Computed values

Crystal; Space group; Case; Functional; Result
tetragonal disilicon carbide (Si₂C); I4̄m2; -; DFT-r2SCAN; "lattice constant a 3.301 Å; lattice constant c 14.36 Å"
triclinic C₇Ta₄Zr₃; P1; -; DFT-r2SCAN; "lattice constant a 3.221 Å; lattice constant b 3.222 Å; lattice constant c 18.58 Å"
La2IrPt3Ga4; C222; Si substituting for Ga (site 3 of 3), 1 in 12; DFT-r2SCAN; "lattice constant a 6.024 Å; lattice constant b 6.040 Å; lattice constant c 10.52 Å; mean distance from the doped site to its 5 nearest neighbours 2.418 Å; change in volume per atom -0.659 %"
chalcopyrite zinc tin arsenide; -; Ta incorporated on the Sn sublattice, 1 in 8; DFT-r2SCAN; "lattice constant a 5.856 Å; lattice constant c 11.75 Å; mean distance from the doped site to its 4 nearest neighbours 2.506 Å; change in volume per atom -0.559 %"
CsNaHgS2; Cmme; Li substituting for Hg, 1 in 6; DFT-r2SCAN; "lattice constant a 6.510 Å; lattice constant b 14.85 Å; lattice constant c 6.285 Å; mean distance from the doped site to its 2 nearest neighbours 2.279 Å; change in volume per atom -1.120 %"
KInP; C2/m; Ba substituting for K, 1 in 12; DFT-r2SCAN; "lattice constant a 10.94 Å; lattice constant b 4.327 Å; lattice constant c 7.618 Å; mean distance from the doped site to its 4 nearest neighbours 3.247 Å; change in volume per atom 1.092 %"
orthorhombic AlSr; Cmcm; -; DFT-r2SCAN; "lattice constant a 10.04 Å; lattice constant b 8.088 Å; lattice constant c 5.888 Å"
orthorhombic K₂O₆Si₂Zn; C222₁; N incorporated on the O sublattice (site 1 of 4), 1 in 24; DFT-r2SCAN; "lattice constant a 6.280 Å; lattice constant b 9.543 Å; lattice constant c 10.52 Å; mean distance from the doped site to its 2 nearest neighbours 1.752 Å; change in volume per atom 0.515 %"